Calculated properties

Rb3NdAc2Te6 (space group C2/m) / r²SCAN+rVV10 / shortest Nd–Te bond length: 3.21 angstrom / shortest Ac–Te bond length: 3.33 angstrom / shortest Rb–Te bond length: 3.63 angstrom
VPd2Au (space group Pmmm) / DFT (r2SCAN) / shortest Pd–Pd distance: 2.67 angstrom / shortest V–Pd bond length: 2.73 angstrom / shortest Pd–Au bond length: 2.81 angstrom
Cu2MnCl6 (space group P21/c) / r²SCAN+U / shortest Cu–Cl bond length: 2.28 angstrom / shortest Mn–Cl bond length: 2.45 angstrom
Ca3Ag2Al4 (space group C2/m) / DFT (r2SCAN) / shortest Al–Al distance: 2.67 angstrom / shortest Ag–Al bond length: 2.70 angstrom / shortest Ca–Ag bond length: 3.11 angstrom / shortest Ca–Al bond length: 3.11 angstrom
Y7RhS5 (space group Cmcm) / DFT (r2SCAN) / shortest Y–S bond length: 2.72 angstrom / shortest Y–Rh bond length: 2.78 angstrom
Sr2In2Al (space group C2/m) / DFT (r2SCAN) / shortest In–Al bond length: 2.84 angstrom / shortest Sr–In bond length: 3.40 angstrom
OsBr6Cl (space group C2/c) / r²SCAN+rVV10 / shortest Br–Cl bond length: 2.43 angstrom / shortest Os–Br bond length: 2.43 angstrom
Y6GeP2Se3 (space group C2/m) / DFT (r2SCAN) / shortest Y–P bond length: 2.79 angstrom / shortest Y–Ge bond length: 2.83 angstrom / shortest Y–Se bond length: 2.93 angstrom
KBiHgS3 (space group P21/m) / r²SCAN+rVV10 / shortest Hg–S bond length: 2.53 angstrom / shortest Bi–S bond length: 2.57 angstrom / shortest K–S bond length: 3.22 angstrom
Li5CrBr8 (space group Cmmm) / r²SCAN+U / shortest Cr–Br bond length: 2.53 angstrom / shortest Li–Br bond length: 2.65 angstrom
Hf6SnSb2 (space group P-62m) / DFT (r2SCAN) / shortest Hf–Sn bond length: 2.78 angstrom / shortest Hf–Sb bond length: 2.86 angstrom
skutterudite cobalt triarsenide / DFT (r2SCAN) / shortest Co–As bond length: 2.33 angstrom
Cu3BrCl3 (space group P63/m) / r²SCAN+U+rVV10 / shortest Cu–Cl bond length: 2.25 angstrom / shortest Cu–Br bond length: 2.40 angstrom
La4ZrSn3 (space group I4/mcm) / DFT (r2SCAN) / shortest Zr–Sn bond length: 3.05 angstrom / shortest Sn–Sn distance: 3.11 angstrom / shortest La–La distance: 3.25 angstrom
Ti19Se20 (space group P1) / DFT (r2SCAN) / shortest Ti–Se bond length: 2.50 angstrom
SrCu5Ga2 (space group Immm) / DFT (r2SCAN) / shortest Cu–Cu distance: 2.41 angstrom / shortest Cu–Ga bond length: 2.41 angstrom / shortest Sr–Ga bond length: 3.17 angstrom
Fe2Rh3Cu (space group P-3m1) / DFT (r2SCAN) / shortest Fe–Rh bond length: 2.51 angstrom / shortest Rh–Cu bond length: 2.57 angstrom
YMgAl4 (space group P-3m1) / DFT (r2SCAN) / shortest Al–Al distance: 2.69 angstrom / shortest Mg–Al bond length: 3.09 angstrom / shortest Y–Al bond length: 3.19 angstrom
Ir3Zn2Si (space group Cmmm) / DFT (r2SCAN) / shortest Ir–Si bond length: 2.50 angstrom / shortest Ir–Zn bond length: 2.55 angstrom
Pb2US4Br (space group C2/m) / r²SCAN+rVV10 / shortest U–S bond length: 2.58 angstrom / shortest Pb–S bond length: 2.82 angstrom / shortest Pb–Br bond length: 3.13 angstrom
Sc5PSe5 (space group C2/m) / DFT (r2SCAN) / shortest Sc–P bond length: 2.61 angstrom / shortest Sc–Se bond length: 2.65 angstrom
SnSbP (space group C2/m) / r²SCAN+rVV10 / shortest Sb–P bond length: 2.56 angstrom / shortest Sn–P bond length: 2.60 angstrom
Sm2ThS5 (space group Pnma) / DFT (r2SCAN) / shortest Th–S bond length: 2.72 angstrom / shortest Sm–S bond length: 2.84 angstrom
Mg2FeO3 (space group P-1) / r²SCAN+U / shortest Mg–O bond length: 2.08 angstrom / shortest Fe–O bond length: 2.12 angstrom